Nb4InB2S (P-6m2) | r2SCAN | formation enthalpy -0.76 eV per atom
In2SiSeS2 (C2/m) | r2SCAN+rVV10 | formation enthalpy -0.51 eV per atom
C7H5CuN4S (P21/c) | r2SCAN+rVV10 | formation enthalpy 0.11 eV per atom
Pt3Si (P21/m) | r2SCAN | formation enthalpy -0.48 eV per atom [observed: Pt3Si (phase not stated): formation enthalpy = -210.9 kJ/mol]
Pt8Al2Si (C2/m) | r2SCAN | formation enthalpy -0.68 eV per atom
YSn (Cmcm) | r2SCAN | formation enthalpy -0.85 eV per atom
BaLa3Ru (Pmmm) | r2SCAN | formation enthalpy -0.16 eV per atom
magnesium orthotellurate (R3) | r2SCAN | formation enthalpy -2.33 eV per atom
Rb2EuMgBi2 (P-4m2) | r2SCAN+rVV10 | formation enthalpy -0.72 eV per atom
LaNi2SnGe (P4/nmm) | r2SCAN | formation enthalpy -0.64 eV per atom
Sr2BiRuO6 (P21/c) | r2SCAN | formation enthalpy -2.04 eV per atom
Tl2AgCuCl5 (Cmc21) | r2SCAN+U+rVV10 | formation enthalpy -0.87 eV per atom